First-principles data

| compound | functional | remark | result |
|---|---|---|---|
| reaction Ti(C2H5)F3* + H* → TiF3* + C2H6* on Al-terminated γ-TiAl(110) | rev-vdW-DF2 | a much lower path may exist | d(Ti–C) at the transition state for the bond being cleaved 2.26 angstrom; forming C-H bond distance at the TS 1.58 angstrom; absolute value of the transition-state imaginary frequency, frozen slab 739 cm⁻¹; transition-state net Bader charge of the adsorbate -1.79 e; change in forward activation energy on including zero-point energy -0.04 eV |
| bond scission of adsorbed Ti(CH2)Cl3 that gives TiCl3* and CH2* on Si-terminated C54-type TiSi2(111) | rev-vdW-DF2 | - | d(Ti–C) at the transition state for the bond being cleaved 2.91 angstrom; absolute value of the transition-state imaginary frequency, frozen slab 28 cm⁻¹; transition-state net Bader charge of the adsorbate -1.06 e; change in forward activation energy on including zero-point energy -0.02 eV |
| the reaction Ti(N(CH3)2)(Cp)* → Ti(N(CH3)2)* + (Cp)* on Al-terminated Al3Ti(110) | rev-vdW-DF2 | the program warned about an electronic state | d(Ti–C) at the transition state for the bond being cleaved 3.67 angstrom; absolute value of the transition-state imaginary frequency, frozen slab 38 cm⁻¹; transition-state net Bader charge of the adsorbate -0.71 e; change in forward activation energy on including zero-point energy -0.09 eV |